Simulation summary

[HSE06 ΔSCF on r2SCAN geometries] zinc-blende InP in F-43m, C on P's site next to P on In's site, charge -1, atom: P with 1 C at 1.73 Å, part of the defect (remark: such values missed their lab check, which had only other elements; one k-point can split like atoms by about 0.3 eV): P 2p XPS chemical shift relative to the defect-free host = 1.24 eV